{"formula": "Ga(NMe2)3 adsorbed on hydroxylated α-Al2O3(0001), with 15.3 bridging OH per nm²", "case": "coverage 0.73 per nm², intact", "xc": "r2SCAN+rVV10", "net charge of the adsorbed species by Bader partitioning [e]": 0.05, "E_vac(after adsorption) − E_vac(before adsorption) [eV]": 0.28}
{"formula": "ordered Hf0.5Zr0.5O2", "sg": "P-1, no. 2", "case": "Zn interstitial (Zn_i), ordered structure, atoms exchanged with the bulk elements", "xc": "r2SCAN with HSE06 band edges", "remark": "a lower state may be missing; not checked against measurements", "formation energy with the Fermi level at midgap [eV]": 1.65, "favoured charge state with the Fermi energy at the middle of the band gap [e]": 2}
{"formula": "a-In–Ga–Zn–O with cation ratio In:Ga:Zn = 3:1:2", "case": "O atom (bonded to 1 In, 1 Ga and 1 Zn at 1.86 to 2.20 Å), non-defective cell, melt-quench realization 4", "xc": "HSE06 on r2SCAN geometries", "remark": "such values missed their lab check; a learned potential made the glass", "C_Q (e²qQ/h) of ¹⁷O [MHz]": 5.67}
{"formula": "O vacancy near the interface of SiO2 on relaxed Si0.25Ge0.75(001)", "case": "0.1 Å into the Si0.25Ge0.75 from interface 1, total charge 0, reaction: Si-Si + H2 → Si-H + H-Si", "xc": "DFT-r2SCAN", "remark": "one path at one site in one model; not checked against measurements", "saddle-point energy relative to the neutral site and H2 at infinite separation [eV]": 2.21, "EFS relative to neutral site + H2(g) [eV]": 0.53}
{"formula": "zinc indium gallium oxide (ZnInGaO4)", "sg": "R3m, no. 160", "case": "substitutional W impurity at the Ga site (WGa), ordered approximant, 1e20 defects/cc, each with charge +3, excl. free-carrier scattering, directional avg.", "xc": "r2SCAN + T-matrix and Boltzmann transport", "remark": "this method missed its lab check on dopants that give free carriers; the defect's scattering is probably a little low; the real, disordered material conducts heat much less well", "lattice thermal conductivity κL at 300 K including only the force-constant perturbation of the defect [W/m·K]": 19.8}
{"formula": "CH3OH/ScSi(010) (Sc/Si-terminated, axis convention c < a < b)", "xc": "RPBE//rev-vdW-DF2", "remark": "the same calculation in rev-vdW-DF2 missed its lab check on binding energies; the program warned about an electronic state", "adsorption free energy in the harmonic approximation at 200 °C and 10 Pa [eV]": 0.67, "adsorption free energy in the harmonic approximation at 300 °C and 10 Pa [eV]": 0.90, "adsorption free energy in the harmonic approximation at 400 °C and 10 Pa [eV]": 1.13}
{"formula": "a-SiO2 (4.1 OH/nm²)", "case": "reaction O-[C3H9Si]* + HfCpCl3 → O-Hf(C5H5)Cl2* + [C3H9Si]Cl (HfCpCl3 = trichloro(cyclopentadienyl)hafnium) at a full inhibitor layer of (dimethylamino)trimethylsilane (bound by SiMe3(NMe2) + H* → SiC3H9* + C2H7N; 2.8 per nm²), 1.45 nm² slab cell, gas phase at 10 Pa", "xc": "transition-state theory on HSE06-D3(BJ)//r2SCAN+rVV10", "remark": "not checked against measurements; one patch of a glass that a learned potential made; the slab has a lower form; with estimated vibrations", "log10 of the net rate per site in s⁻¹ at 150 °C, for this reaction in the absence of competing ones": -19.2, "log10 of the net rate per site in s⁻¹ at 250 °C, for this reaction in the absence of competing ones": -16.0, "log10 of the net rate per site in s⁻¹ at 350 °C, for this reaction in the absence of competing ones": -13.9}
{"formula": "amorphous In-Zn mixed oxide with a molar In-to-Zn ratio of 1:5", "case": "Zn atom (bonded to 4 O; 3.44 Å from the defect) at an O vacancy holding one H (charge -1; as H on metal; the missing O was bonded to 4 Zn; nearest metals Zn at 1.8 Å, Zn at 1.9 Å, Zn at 2.2 Å, Zn at 2.8 Å and Zn at 3.4 Å)", "xc": "DFT-r2SCAN", "remark": "not checked against measurements; a learned potential made the glass; it may ionize in a larger cell; metals trap two of the electrons, and in HSE06 such forms are almost never as stable as charge +1; without the cell's charged background, about 0.2 eV higher per unit of positive charge; with the core hole its sign may differ", "initial-state Zn 1s core-level binding energy shift relative to the Zn average in the defect-free film [eV]": -0.05, "initial-state contribution to the Zn 1s binding energy shift, referenced to the same atom with no defect present [eV]": 0.07}
{"formula": "Pt(111) with 0.9 F per nm² on its terrace", "case": "etch step *PtF2 + *F → PtF3(g) (the Pt is an adatom, and takes F from the terrace), 1.07 nm² cell", "xc": "r2SCAN+rVV10", "remark": "not checked against measurements; its electronic state is in doubt", "activation energy [eV]": 0.68, "reverse barrier height referenced to the adsorbed products [eV]": 0.99}
{"formula": "clean Ru(0001) surface", "case": "HfCl4 adsorbed on a full inhibitor layer of 1,3-dimethylimidazol-2-ylidene (bound by IMe → C5H7N2* + ½ H2; 3.8 per nm²), in-plane cell area 1.57 nm²", "xc": "transition-state theory on r2SCAN+rVV10", "remark": "not checked against measurements; with estimated vibrations", "Ea(molecular desorption, 250 °C) in the Arrhenius rate law [eV]": 0.40, "log10 A (s⁻¹), molecular desorption, 250 °C": 16.5, "log10(k_des/s⁻¹) for molecular desorption at 150 °C": 11.7, "log10(k_des/s⁻¹) for molecular desorption at 250 °C": 12.6}
{"formula": "pair of neutral Fe and Lu atoms in vacuum", "case": "state: lowest found, ratio: interaction energy / unscreened nuclear repulsion energy", "xc": "scalar-relativistic r2SCAN", "remark": "not checked against measurements", "φ(r = 0.7 Å)": 0.0171, "φ(r = 0.8 Å)": 0.0108, "φ(r = 0.9 Å)": 0.00683, "φ(r = 1 Å)": 0.00438, "φ(r = 1.1 Å)": 0.00281, "φ(r = 1.2 Å)": 0.00176}
{"formula": "Rh(111) with adsorbed CH2CHOH", "xc": "RPBE//rev-vdW-DF2", "remark": "the same calculation in rev-vdW-DF2 missed its lab check", "adsorption energy ΔE_ads (exothermic negative) [eV]": -0.26, "formation energy referenced to gas-phase CH4, H2O and H2 [eV]": 2.89}